Calculated properties

Formula, Symmetry, Method, Remark, Formation energy referenced to the F4̄3m phases of CdTe and CdO [meV/atom]
cubic Cd₄Te₃O, "P4̄3m, No. 215", LAK, doubtful: it includes the strain energy of another functional's geometry, 130.8